With r²SCAN+U, we obtain for monoclinic LaCoB<sub>5</sub>O<sub>10</sub> (P2<sub>1</sub>/c) a formation energy of -2.77 eV per atom. Calculations on ZrTi2O (Cmmm) with r²SCAN+rVV10 yield a formation energy of -1.60 eV per atom. Calculations on monoclinic hafnium nickel germanide HfNi<sub>3</sub>Ge<sub>2</sub> (C2/m) with r2SCAN yield a formation energy of -0.49 eV per atom. Calculations on CaMgTe2O8 (P2/c) with r²SCAN+rVV10 yield a formation energy of -1.89 eV per atom. Calculations on monoclinic yttrium beryllium indium telluride Y<sub>7</sub>BeIn<sub>8</sub>Te<sub>16</sub> (C2) with r2SCAN yield a formation energy of -1.02 eV per atom. Calculations on tetragonal intermetallic Li<sub>3</sub>La<sub>4</sub>Bi<sub>8</sub> (P-4m2) with r²SCAN+rVV10 yield a formation energy of -0.86 eV per atom. With r²SCAN+rVV10, we obtain for BaGe (Cmcm) a formation energy of -0.74 eV per atom. With r2SCAN, we obtain for orthorhombic Ra<sub>2</sub>SiS<sub>4</sub> (Pnma) a formation energy of -1.84 eV per atom. With r²SCAN+rVV10, we obtain for orthorhombic cesium magnesium scandium telluride CsMgScTe<sub>3</sub> (Cmcm) a formation energy of -1.34 eV per atom. With r2SCAN, we obtain for orthorhombic intermetallic HoZr<sub>2</sub>Pb (Cmcm) a formation energy of -0.43 eV per atom. With r2SCAN, we obtain for monoclinic palladium rhodium telluride PdRh<sub>2</sub>Te<sub>6</sub> (C2/m) a formation energy of -0.41 eV per atom. With r²SCAN+rVV10, we obtain for stannite Cu2CdSnSe4 (I-42m) a formation energy of -0.43 eV per atom. Calculations on monoclinic ordered Hf<sub>0.5</sub>Zr<sub>0.5</sub>O<sub>2</sub> (P2<sub>1</sub>/c) with r2SCAN yield a formation energy of -3.77 eV per atom. Calculations on orthorhombic cesium lanthanum cadmium selenide CsLaCdSe<sub>3</sub> (Cmcm) with r²SCAN+rVV10 yield a formation energy of -1.65 eV per atom. Calculations on monoclinic zirconium nickel arsenide ZrNi<sub>3</sub>As<sub>2</sub> (C2/m) with r²SCAN+rVV10 yield a formation energy of -0.64 eV per atom. With r2SCAN, we obtain for Ta11Rh4 (P42/mnm) a formation energy of -0.36 eV per atom.